Simulation summary

[MACE-MPA-0 (machine-learned potential)] B3N2P (Imm2), +4.5% shear strain between [001] and [100] (remark: without LO-TO splitting): highest zone-center phonon frequency = 692 cm⁻¹